DFT results

We ran r2SCAN+rVV10 on the reaction HCl(g) → HCl(surface, split or whole) on H-terminated Si(111) (one H per top Si atom) with 2.6 HCl per nm² adsorbed (surface unit cell of 1.15 nm²) (remark: this method missed its lab check on metals; a rebuilt layer, which a real surface needn't reach) and found that its mean energy of reaction for building up this coverage from zero is -0.60 eV and its mean reaction energy between 1.7 nm⁻² and this coverage is -1.07 eV.
We ran r2SCAN+rVV10 on the reaction H2O(g) → O(surface) + H2(g) on Al(100) surface carrying 9.4 adsorbed oxygen atoms per nm², with no termination before adsorption (surface unit cell of 1.27 nm²) (remark: this method missed its lab check; a rebuilt layer, which a real surface needn't reach) and found that its mean energy of reaction for building up this coverage from zero is -2.46 eV.
We ran RPBE//r2SCAN+rVV10 on the reaction HF(g) → HF(surface, split or whole) on HF-covered hydroxylated monoclinic HfO2(-111) (terminal OH 2.3 nm⁻², bridging OH 2.3 nm⁻², HF 4.6 nm⁻²) (surface unit cell of 1.31 nm²) (remark: not checked against measurements; a rebuilt layer, which a real surface needn't reach) and found that its mean energy of reaction for building up this coverage from zero is -1.22 eV and its mean reaction energy between 3.1 nm⁻² and this coverage is -1.29 eV.
When the reaction HCl(g) → Cl(surface) + 1/2 H2(g) on Cu(111) surface carrying 4.6 adsorbed chlorine atoms per nm², with no termination before adsorption (surface unit cell of 0.66 nm²) is calculated with r2SCAN+rVV10 (remark: this method missed its lab check), the mean energy of reaction for building up this coverage from zero is -1.37 eV.
We ran r2SCAN+rVV10 on the reaction HCl(g) → HCl(surface, split or whole) on α-quartz SiO2(0001) with 9.7 geminal silanols per nm², after adsorbing 4.2 HCl per nm² (1.44 nm² cell) (remark: not checked against measurements) and found that its mean energy of reaction for building up this coverage from zero is -0.37 eV and its mean reaction energy between 2.8 nm⁻² and this coverage is -0.48 eV.
When the reaction F(g) → F(surface) on initially clean AlN(10-10) after adsorption of 2.2 F atoms per nm² (surface unit cell of 0.93 nm²) is calculated with rev-vdW-DF2//r2SCAN+rVV10 (remark: not checked against measurements), the mean energy of reaction for building up this coverage from zero is -4.87 eV.